Simulation summary

r²SCAN-D4//ωB97X-D3(BJ) run on process BOCl(g) + e⁻ → BO(g) + Cl⁺(g) + 2e⁻ (remark: not checked against measurements) finished: thermodynamic threshold energy at 0 K = 18.10 eV
PBE0-D3(BJ)//ωB97X-D3(BJ) run on gas-phase electron-impact dissociative ionization e + InF(OH) → InF⁺ + OH + 2e (remark: not checked against measurements) finished: thermodynamic threshold energy at 0 K = 11.40 eV
CCSD(T)//ωB97X-D3(BJ) run on gas-phase dissociative ionization e⁻ + Mg(OH)(OEt) → Mg(OH)⁺ + OEt + 2 e⁻ (remark: not checked against measurements; a structure keeps a stray imaginary mode) finished: thermodynamic threshold energy at 0 K = 11.54 eV
CCSD(T)//ωB97X-D3(BJ) run on gas-phase dissociative ionization e⁻ + SnHMe3 → SnHMe2⁺ + CH3 + 2 e⁻ (remark: not checked against measurements) finished: thermodynamic threshold energy at 0 K = 9.70 eV
ωB97M-V//ωB97X-D3(BJ) run on MoOCl⁺ formation from gas-phase MoOClBr (e⁻ + MoOClBr → MoOCl⁺ + Br + 2e⁻) (remark: not checked against measurements) finished: thermodynamic threshold energy at 0 K = 11.97 eV
PBE0-D3(BJ)//ωB97X-D3(BJ) run on ZrCl3⁺ formation from gas-phase ZrCl3I (e⁻ + ZrCl3I → ZrCl3⁺ + I + 2e⁻) (remark: not checked against measurements) finished: thermodynamic threshold energy at 0 K = 11.22 eV
B2GP-PLYP-D3(BJ)//ωB97X-D3(BJ) run on the gas-phase dissociative ionization e⁻ + InF2Cl → InF2⁺ + Cl + 2 e⁻ (remark: not checked against measurements) finished: thermodynamic threshold energy at 0 K = 12.59 eV
ωB97M-V//ωB97X-D3(BJ) run on gas-phase dissociative electron attachment e⁻ + AlCl2(dmae) → AlCl2⁻ + dmae, dmae: 2-dimethylaminoethoxo (remark: not checked against measurements) finished: thermodynamic threshold energy at 0 K = 3.77 eV
B2GP-PLYP-D3(BJ)//ωB97X-D3(BJ) run on electron-induced ionization and fragmentation of an isolated La(CF3)2 molecule into a rearranged La(CF3)⁺ ion and a neutral CF3 fragment (2 outgoing electrons) (remark: not checked against measurements; the neutral has a lower form) finished: thermodynamic threshold energy at 0 K = 7.05 eV
ωB97M-V//ωB97X-D3(BJ) run on electron-impact production of S⁺ from gaseous OsS with neutral Os and 2 free electrons in the final state (remark: not checked against measurements; includes a large, rough spin-orbit shift) finished: thermodynamic threshold energy at 0 K = 14.25 eV
ωB97M-V//ωB97X-D3(BJ) run on gas-phase electron-impact dissociative ionization e + Fe(CO)4 → Fe(CO)3⁺ + CO + 2e (remark: not checked against measurements; unsure, as CCSD(T) disagrees; a ground state's spin is unsure) finished: thermodynamic threshold energy at 0 K = 7.89 eV
PBE0-D3(BJ)//ωB97X-D3(BJ) run on gas-phase dissociative ionization e⁻ + GaMe(hfac) → Ga(hfac)⁺ + CH3 + 2 e⁻, hfac: hexafluoroacetylacetonato (remark: not checked against measurements) finished: thermodynamic threshold energy at 0 K = 10.43 eV
PBE0-D3(BJ)//ωB97X-D3(BJ) run on gas-phase electron-impact dissociative ionization B(AsH3) + e⁻ → B⁺ + AsH3 + 2e⁻ (remark: not checked against measurements) finished: thermodynamic threshold energy at 0 K = 9.11 eV
ωB97M-V//ωB97X-D3(BJ) run on gas-phase dissociative ionization e⁻ + Me2S → CH3SCH2 + H⁺ + 2 e⁻, parent molecule: dimethyl sulfide (remark: not checked against measurements) finished: thermodynamic threshold energy at 0 K = 17.40 eV
B2GP-PLYP-D3(BJ)//ωB97X-D3(BJ) run on Sr⁺ + S⁻ ion-pair channel in gas-phase electron–SrS collisions (remark: not checked against measurements) finished: thermodynamic threshold energy at 0 K = 7.15 eV
r²SCAN-D4//ωB97X-D3(BJ) run on process NbCl5(OH2)(g) + e⁻ → NbCl4(OH2)(g) + Cl⁺(g) + 2e⁻ (remark: not checked against measurements) finished: thermodynamic threshold energy at 0 K = 16.16 eV
B2GP-PLYP-D3(BJ)//ωB97X-D3(BJ) run on the gas-phase dissociative electron attachment e⁻ + CFClI2 → CClI2 + F⁻ (remark: not checked against measurements) finished: thermodynamic threshold energy at 0 K = 0.86 eV
r²SCAN-D4//ωB97X-D3(BJ) run on the gas-phase dissociative ionization e⁻ + Co(SiH3) → Co + SiH3⁺ + 2 e⁻ (remark: not checked against measurements) finished: thermodynamic threshold energy at 0 K = 10.75 eV
B2GP-PLYP-D3(BJ)//ωB97X-D3(BJ) run on the gas-phase ion-pair formation e⁻ + GaCl(OH)2 → GaCl(OH)⁺ + OH⁻ + e⁻ (remark: not checked against measurements) finished: thermodynamic threshold energy at 0 K = 10.50 eV
r²SCAN-D4//ωB97X-D3(BJ) run on gas-phase dissociative ionization e⁻ + P(OEt)2 → P(OEt)⁺ + OEt + 2 e⁻ (remark: not checked against measurements; a structure keeps a stray imaginary mode) finished: thermodynamic threshold energy at 0 K = 11.17 eV
ωB97M-V//ωB97X-D3(BJ) run on the gas-phase dissociative ionization e⁻ + TiCp(OMe) → Ti(OMe)⁺ + Cp + 2 e⁻ (remark: not checked against measurements) finished: thermodynamic threshold energy at 0 K = 10.62 eV
PBE0-D3(BJ)//ωB97X-D3(BJ) run on the gas-phase dissociative ionization e⁻ + Ru(CO)3(tBu-dad) → Ru(CO)3⁺ + tBu-dad + 2 e⁻, tBu-dad: 1,4-di-tert-butyl-1,4-diazabutadiene (remark: not checked against measurements) finished: thermodynamic threshold energy at 0 K = 10.21 eV
B2GP-PLYP-D3(BJ)//ωB97X-D3(BJ) run on F⁻ formation from gaseous RuO3F2 by electron-induced ion-pair dissociation, leaving RuO3F⁺ (remark: not checked against measurements; the double hybrid and the other functionals disagree) finished: thermodynamic threshold energy at 0 K = 6.79 eV
CCSD(T)//ωB97X-D3(BJ) run on gas-phase ion-pair formation e⁻ + NEtMe2 → NEtMe⁺ (rearranged) + CH3⁻ + e⁻, parent molecule: ethyldimethylamine (remark: not checked against measurements) finished: thermodynamic threshold energy at 0 K = 8.43 eV
r²SCAN-D4//ωB97X-D3(BJ) run on gas-phase ion-pair formation e⁻ + Al(nPr)Cl → Al(nPr)⁺ + Cl⁻ + e⁻ (remark: not checked against measurements) finished: thermodynamic threshold energy at 0 K = 7.55 eV
B2GP-PLYP-D3(BJ)//ωB97X-D3(BJ) run on the gas-phase ion-pair formation e⁻ + RuI2 → RuI⁺ + I⁻ + e⁻ (remark: not checked against measurements) finished: thermodynamic threshold energy at 0 K = 7.59 eV
r²SCAN-D4//ωB97X-D3(BJ) run on electron-impact fragmentation of BF(NH2) gas into the positive ion BF⁺ and the negative ion NH2⁻ (remark: not checked against measurements) finished: thermodynamic threshold energy at 0 K = 13.80 eV
B2GP-PLYP-D3(BJ)//ωB97X-D3(BJ) run on gas-phase electron-impact dissociative ionization e + Y(NH2)3 → Y(NH2)2⁺ + NH2 + 2e (remark: not checked against measurements) finished: thermodynamic threshold energy at 0 K = 9.64 eV
ωB97M-V//ωB97X-D3(BJ) run on process IrCl2Br(g) + e⁻ → IrCl2(g) + Br⁺(g) + 2e⁻ (remark: not checked against measurements) finished: thermodynamic threshold energy at 0 K = 13.52 eV
B2GP-PLYP-D3(BJ)//ωB97X-D3(BJ) run on gas-phase dissociative ionization e⁻ + MoMe6 → MoMe5⁺ (rearranged) + CH3 + 2 e⁻ (remark: not checked against measurements) finished: thermodynamic threshold energy at 0 K = 7.68 eV
ωB97M-V//ωB97X-D3(BJ) run on gas-phase dissociative electron attachment e⁻ + SiF3(OMe) → SiF3 + OCH3⁻ (remark: not checked against measurements) finished: thermodynamic threshold energy at 0 K = 3.93 eV
B2GP-PLYP-D3(BJ)//ωB97X-D3(BJ) run on the gas-phase ion-pair formation e⁻ + Sc(NH2)3 → Sc(NH2)2⁺ + NH2⁻ + e⁻ (remark: not checked against measurements) finished: thermodynamic threshold energy at 0 K = 9.52 eV